Simulation summary

TlCrSnS4 (Pm)
functional: HSE06
computed energy band gap: 1.23 eV